| Compound | Space group | System | Theory | Remark | Result |
|---|---|---|---|---|---|
| non-crystalline Si3N4 functionalized with NH2 at 4.3 groups/nm² and NH at 4.3 groups/nm² | - | adsorbed product of the step N-H* + Hf(NMe2)4 → N-Hf(NMe2)3* + HNMe2, adsorbate coverage of 0.86 per nm² | r2SCAN on r2SCAN+rVV10 geometries | one small patch, and a learned potential made the glass; the surface is metastable, as it has a lower form; the product may have lower forms | change in vacuum level on adsorption (after minus before) -0.02 eV |
| bare Mo(110) | - | full inhibitor layer of (diethylamino)trimethylsilane (bound by SiMe3(NEt2) → C4H10N* + SiC3H9*), 1.54 nm² cell, 1.3 molecules per nm² | RPBE//r2SCAN+rVV10 | r2SCAN+rVV10 missed its lab check on layers' densities and losses | layer-averaged reaction energy per molecule -0.13 eV; energy change on re-adsorption of the most loosely bound inhibitor molecule 0.12 eV |
| aqueous-phase reaction between H2O2 and Sb(OH)2(OSb(OH)2) producing Sb(OH)2(OOH) and Sb(OH)3 | - | undissociated species, c = 1 mol/L, pure H2O as implicit solvent only | LC-ωPBE-D3(BJ)/SMD//B3LYP-D4 | checked against only a few measurements | reaction free energy at 25 °C 10.0 kJ/mol |
| zinc-blende AlP | F-43m | Co on Al's site | r2SCAN with HSE06 band edges | this method missed its lab check | maximum stable charge state, q_max 1 e; minimum stable charge state -1 e |